Relaxed structures from a DFT study of the reaction Ru(dmbd)(CO)3* → Ru(CH3C(CH2)C(CH2)CH2)(CO)3* + H* on Ru(10-15) precovered with 5.9 NH per nm²

They can include metastable forms and reference structures, such as a clean host or a free molecule. Learned potentials proposed many of the starting structures, and made any amorphous part.

A slab (H10N10Ru100), relaxed in rev-vdW-DF2 with the first 50 atoms held:
120
Lattice="14.2115 0 0 -6.4626 11.9131 0 0 0 25" pbc="T T F"
Ru 7.378 0.919 6
Ru 6.086 3.301 6
Ru 4.793 5.684 6
Ru 3.501 8.067 6
Ru 2.208 10.449 6
Ru 0.273 0.148 6.134
Ru -1.02 2.53 6.134
Ru -2.312 4.913 6.134
Ru -3.605 7.296 6.134
Ru -4.897 9.678 6.134
Ru 4.793 1.058 6.803
Ru 3.501 3.441 6.803
Ru 2.208 5.824 6.803
Ru 0.916 8.206 6.803
Ru -0.377 10.589 6.803
Ru 11.899 0.287 6.937
Ru 10.607 2.67 6.937
Ru 9.314 5.053 6.937
Ru 8.022 7.435 6.937
Ru 6.729 9.818 6.937
Ru 2.208 1.198 7.607
Ru 0.916 3.581 7.607
Ru -0.377 5.963 7.607
Ru -1.669 8.346 7.607
Ru -2.962 10.729 7.607
Ru 9.314 0.427 7.741
Ru 8.022 2.81 7.741
Ru 6.729 5.192 7.741
Ru 5.437 7.575 7.741
Ru 4.144 9.957 7.741
Ru -0.377 1.338 8.411
Ru -1.669 3.72 8.411
Ru -2.962 6.103 8.411
Ru -4.254 8.485 8.411
Ru -5.547 10.868 8.411
Ru 6.729 0.567 8.544
Ru 5.437 2.949 8.544
Ru 4.144 5.332 8.544
Ru 2.852 7.714 8.544
Ru 1.559 10.097 8.544
Ru 11.25 1.477 9.214
Ru 9.957 3.86 9.214
Ru 8.665 6.242 9.214
Ru 7.372 8.625 9.214
Ru 6.08 11.008 9.214
Ru 4.144 0.706 9.348
Ru 2.852 3.089 9.348
Ru 1.559 5.471 9.348
Ru 0.267 7.854 9.348
Ru -1.026 10.237 9.348
Ru 8.674 1.602 9.991
Ru 7.397 4.008 10.024
Ru 6.086 6.383 9.995
Ru 4.806 8.778 10.024
Ru 3.491 11.162 9.991
Ru 1.552 0.843 10.09
Ru 0.271 3.231 10.131
Ru -1.038 5.611 10.115
Ru -2.322 7.991 10.091
Ru -3.603 10.366 10.105
Ru 6.069 1.758 10.801
Ru 4.773 4.133 10.793
Ru 3.487 6.515 10.79
Ru 2.192 8.9 10.802
Ru 0.923 11.295 10.805
Ru 13.187 0.999 10.928
Ru 11.894 3.363 10.928
Ru 10.577 5.733 10.923
Ru 9.3 8.125 10.917
Ru 7.98 10.5 10.927
Ru 3.424 1.863 11.571
Ru 2.184 4.267 11.628
Ru 0.845 6.619 11.575
Ru -0.425 9.013 11.612
Ru -1.7 11.428 11.603
Ru 7.973 5.873 11.749
Ru 9.287 3.544 11.789
Ru 6.67 8.231 11.763
Ru 5.443 10.615 11.781
Ru 10.625 1.139 11.911
Ru -1.737 6.842 12.311
Ru 0.976 1.997 12.365
Ru -0.355 4.5 12.367
Ru -3.042 9.176 12.397
Ru -4.238 11.491 12.369
Ru 6.715 3.695 12.45
Ru 4.166 8.379 12.452
Ru 5.36 5.993 12.563
Ru 7.896 1.279 12.655
Ru 2.788 10.684 12.654
Ru 11.3 4.658 13.136
Ru 9.967 6.875 13.082
Ru 8.694 9.359 13.083
Ru 7.437 11.757 13.121
Ru 12.701 2.261 13.229
Ru 5.443 1.393 13.318
N 9.546 2.215 13.257
Ru 4.177 3.85 13.329
Ru 2.917 6.162 13.325
Ru 1.54 8.563 13.317
Ru 0.336 10.978 13.347
N 4.477 11.553 13.255
N -3.909 10.214 13.935
N 0.128 1.496 14.141
N -1.284 4.068 14.111
H 9.802 2.385 14.237
H 4.76 11.682 14.233
N 6.986 0.763 14.401
N 4.519 5.536 14.372
N 1.857 10.2 14.402
N 4.708 2.567 14.675
N 2.12 7.301 14.668
H -3.569 10.405 14.882
H -0.89 4.315 15.027
H 0.553 1.698 15.054
H 4.828 5.703 15.336
H 7.301 0.91 15.368
H 2.152 10.383 15.368
H 5.204 2.817 15.543
H 2.582 7.572 15.548
